Compound & Symmetry & System & Functional & Result \\
\hline
SrFe2OS2 & Pmmn & - & HSE06 & theoretical bandgap energy 2.51 eV \\
1T-CrS2 & - & - & r2SCAN+rVV10 & maximum local moment m_max 2.43 μ_B; μ_0M_s 0.48 T; absolute DOS spin polarization at EF 70 %; energy by which FM order is favored over the best competing order 45 meV per magnetic atom \\
HfRu5Cu2 & Pma2 & - & r2SCAN & mean atomic volume 13.9 Å3/atom \\
LiNbMnAl & F-43m & double counting: fixed, bands: r2scan, kelvin: 600 & r2SCAN+DMFT at 600 K with a fixed double counting & proportion of states on the magnetic ions at the poorer edge of the DMFT band gap, defined as 0 if the gap is absent or set by a broad band 0.00 % \\
AgHg2InTe4 & I-42m & (104) facet & r2SCAN+rVV10 & surface energy γ 0.35 J m-2 \\
ScIn2N3 & I4/mmm & - & r2SCAN & mean atomic volume 12.2 Å3/atom \\
Li2Mn4FeAlO8 & Cc & - & r2SCAN+U & maximum local moment m_max 4.01 μ_B; μ_0M_s 0.00 T; energy by which FM order is favored over the best competing order -139 meV per magnetic atom \\
Co7Zn & Fm-3m & - & r2SCAN & magnetic moment 1.56 μB per atom \\
Ni3AlH & Pm-3m & - & r2SCAN & E_f -0.40 eV/atom \\
LiMgZnCoMn2O8 & Pmn2_1 & - & r2SCAN+U & magnetic moment 0.00 μB per atom \\
Ca2Si3S & R-3m & - & r2SCAN & mean atomic volume 21.9 Å3/atom \\
K8Pb2O7(O2) & P1 & - & r2SCAN & D_calc 3.66 g/cm3; energy above the convex hull of competing phases 50 meV/atom; cohesive energy 3.31 eV/atom \\
Li3FeN2 & Ia-3 & - & HSE06 & E_f -0.51 eV/atom \\
K4Al3Si3O12 & P-43n & - & r2SCAN & E_f -2.88 eV/atom \\
Ti2SnSe6 & P-31m & - & r2SCAN+rVV10 & G-modulus 18 GPa; Young modulus 46 GPa \\
LiMn3 & Fm-3m & - & r2SCAN & D_calc 4.87 g/cm3; energy above the convex hull of competing phases 76 meV/atom; cohesive energy 2.74 eV/atom; DOS at the Fermi level 0.34 per eV per atom \\